Simulation summary

Compound & Symmetry & System & Method & Remark & Result \\
\hline
SrCaAg$_{2}$I$_{6}$ & R-3 & - & HSE06 hybrid DFT & - & calculated E$_{g}$^dir 4.14 eV \\
CeNF & P4/nmm & - & HSE06 hybrid DFT & - & calculated electronic band gap 2.51 eV \\
LiNiGe & P4/nmm & wavelength: 633, thickness: 10 & r2SCAN meta-GGA & - & lowest plasma energy ħω_p over all polarisations 1.64 eV; reflectance (633 nm) 60 %; Q$_{LSP}$ (−ε′/ε″) at 633 nm 0.44; lightness L* 80; colour coordinate a* -2; yellowness (b*) 18 \\
KAsF$_{6}$ & R-3 & - & r2SCAN, of the electrons alone, at long wavelengths & - & Δn 0.012; refr. index 1.418 \\
YCu$_{2}$Ge$_{2}$ & I4/mmm & - & r2SCAN meta-GGA & - & calculated density 7.19 g/cm³; ΔE vs. competing phases -46 meV per atom; energy of cohesion 4.49 eV per atom; DOS at the Fermi level 0.22 per eV per atom \\
MgPt4Al4 & R-3m & wavelength: 633, thickness: 10 & DFT (PBE) & - & CIE 1976 a,b chroma 12; solar absorptivity of a planar surface 34 %; luminous transmittance T$_{lum}$ at a film thickness of 10 nm 38 %; spectral width of the hyperbolic region 0.00 eV \\
Pt$_{2}$CuIn & I4/mmm & - & r2SCAN meta-GGA & - & electrical resistivity due to phonon scattering at 300 K in the direction of highest conductivity, calculated with r²SCAN 2.70 μΩ cm; resistivity anisotropy ρ$_{max}$/ρ$_{min}$ (r2SCAN) 1.67; Ziman resistivity ρ$_{e}$-ph at T = 77 K (r²SCAN) 0.73 μΩ cm; phonon-limited temperature coefficient of resistivity α (r2SCAN, 300 K) 0.347 % per K; Drude relaxation time at 300 K 26.5 fs; Drude plasma frequency calculated with r2SCAN 7.08 eV \\
half-Heusler ScNiBi & F-43m & temperature: 300, carriers: electrons, doping: 19 & AMSET in r2SCAN with spin-orbit coupling & - & thermoelectric power from AMSET for 10¹⁹ electrons/cm³ at 300 K -426 uV/K \\
Tl$_{3}$PO$_{4}$ & P6$_{3}$ & - & r2SCAN meta-GGA & without LO-TO splitting & highest-frequency Γ mode without LO–TO splitting 1010 cm-1 \\
Al$_{4}$O$_{2}$(BO$_{4}$)(BO$_{3}$) & Cmc2$_{1}$ & temperature: 300, bands: hse06, carriers: holes, doping: 19 & derived from HSE06 and from r2SCAN's bands fitted to HSE06's (with spin-orbit coupling) & - & calculated energy gap including spin-orbit interaction 7.19 eV \\
BaCaCu$_{2}$P$_{2}$ & P-3m1 & - & r2SCAN meta-GGA & - & atomic volume 20.7 Å³/atom \\
Bi$_{3}$CdO$_{5}$I & P2$_{1}$ & - & G0W0 with spin-orbit coupling & - & calculated electronic band gap 3.00 eV \\